DFT results

acetone adsorbed on dried amorphous SiO2, with strained, exposed Si and 1.4 free OH per nm², coverage 0.69 per nm², reacted: its O on 1 Si, 1 of its C on 1 O, inserted into a surface bond, and in the surface 1 Si-O bond opened | rev-vdW-DF2//r2SCAN+rVV10 (remark: the same calculation in r2SCAN+rVV10 missed its lab check; one small patch, and a learned potential made the glass; the surface is metastable, as it has a lower form; other products may be lower) | energy change on reactive adsorption of the gas-phase molecule (negative if exothermic) -2.01 eV
reduced-density amorphous InGaZnO4 (ρ = 4.75 g cm⁻³), O atom (neighbours Ga at 1.84 Å (which has 4 O), In at 2.08 Å (5 O), In at 2.13 Å (5 O)), quenched, defect-free, sample ID 4 | r²SCAN (remark: not checked against measurements; a learned potential made the glass) | initial-state O 1s core-level shift (CLS) from the mean O binding energy in the defect-free film -0.12 eV